Computed values

Formula  Space group  Case  Method  Remark  Result  measured
ordered Sn0.5Ge0.5O2  #65  -  DFT-LDA  -  lowest optical phonon frequency at Γ (imaginary shown as negative) 114.9 1/cm  -
LiPbN  P42/mmc  at 4.5 GPa  PET-MAD-S 1.6 (machine-learned potential)  -  lowest optical phonon frequency at Γ (imaginary shown as negative) -171.8 1/cm  -
CaBe2Ge2-type ThNi2P2  -  -  DFT (PBEsol)  -  lowest optical phonon frequency at Γ (imaginary shown as negative) 43.72 1/cm  -
Al2NP  #115  -  DFT-LDA  -  lowest optical phonon frequency at Γ (imaginary shown as negative) 213.8 1/cm  -
KBiO2  #166  at 5 GPa  DFT (PBE)  -  lowest optical phonon frequency at Γ (imaginary shown as negative) 28.67 1/cm  -
MoSeTe  P-6m2  -  SevenNet-l3i5+D3(BJ) (machine-learned potential)  -  lowest optical phonon frequency at Γ (imaginary shown as negative) 14.98 1/cm  -
ZrPtS4  #164  -  MACE-MPA-0+D3(BJ) (machine-learned potential)  -  lowest optical phonon frequency at Γ (imaginary shown as negative) 28.15 1/cm  -
L10 TaIr  -  -  DFT (PBE)  -  lowest optical phonon frequency at Γ (imaginary shown as negative) 119.1 1/cm  -
LiBiO3 (lithium bismuthate)  #14  on the lattice of LiNbO3  PET-MAD-S 1.6 (machine-learned potential)  -  lowest optical phonon frequency at Γ (imaginary shown as negative) 55.54 1/cm  -
ordered Hf0.25Zr0.5Ti0.25Se2  #115  -  MACE-MPA-0 (machine-learned potential)  -  lowest optical phonon frequency at Γ (imaginary shown as negative) -62.12 1/cm  -
Ti3MoSi4  Pmmm  -  PET-OMat-S (machine-learned potential)  -  lowest optical phonon frequency at Γ (imaginary shown as negative) -44.67 1/cm  -
Cu3Sn  #194  +3% uniaxial strain along [1-100]  r2SCAN meta-GGA  -  lowest optical phonon frequency at Γ (imaginary shown as negative) 82.36 1/cm  -
Hf3SSe5  #156  at 1 GPa  PET-OMAD-S+D3(BJ) (machine-learned potential)  -  lowest optical phonon frequency at Γ (imaginary shown as negative) 29.62 1/cm  -
1T-hafnium diselenide  -  +3% biaxial strain in the (0001) plane  PBE+rVV10L  -  lowest optical phonon frequency at Γ (imaginary shown as negative) 89.33 1/cm  -
rock-salt lead telluride  #225  +1.2% uniaxial strain along [001]  DFT (PBEsol)  -  lowest optical phonon frequency at Γ (imaginary shown as negative) 27.10 1/cm  -
RuNiAl2  #123  -  DFT (PBE)  -  lowest optical phonon frequency at Γ (imaginary shown as negative) 166.7 1/cm  -
hexagonal gallium nitride  -  -  PW91  -  lowest optical phonon frequency at Γ (imaginary shown as negative) 136.7 1/cm; orientationally averaged electronic relative permittivity ε_r,∞ 5.954; direction-averaged n(0) 2.440  electronic permittivity 5.35, refractive index 2.33
SrZrCo4Ge4  C2/m  -  SevenNet-l3i5 (machine-learned potential)  -  lowest optical phonon frequency at Γ (imaginary shown as negative) 84.57 1/cm  -
TaTiN2  #123  +2.4% biaxial strain in the (001) plane  revPBE  -  lowest optical phonon frequency at Γ (imaginary shown as negative) 125.2 1/cm  -
Cu2O (cuprous oxide)  #224  -1.5% biaxial strain in the (001) plane  rigid-ion Morse (force field)  -  lowest optical phonon frequency at Γ (imaginary shown as negative) -36.64 1/cm  -
α-GeTe  R3m  -0.8% biaxial strain in the (11-20) plane  CHGNet 0.3.0 (machine-learned potential)  -  lowest optical phonon frequency at Γ (imaginary shown as negative) 44.72 1/cm  -
Bi2S3 (bismuth sulfide)  -  2D form, +2% biaxial strain in its plane  DFT-LDA  -  lowest optical phonon frequency at Γ (imaginary shown as negative) 31.87 1/cm  -
Cu2CaSnSe4  I-42m  -  PET-OMAD-S+D3(BJ) (machine-learned potential)  doubtful: it relaxed to a cell whose proportions differ from the given one's by over 8%  lowest optical phonon frequency at Γ (imaginary shown as negative) 24.14 1/cm  -
ordered HgSe0.25Te0.75  #160  -  MACE-MPA-0+D3(BJ) (machine-learned potential)  -  lowest optical phonon frequency at Γ (imaginary shown as negative) 18.18 1/cm  -